- Si5P6O25 (R-3), +3.6% biaxial strain in the (0001) plane: PBE+D3(BJ) calculated band gap 5.23 eV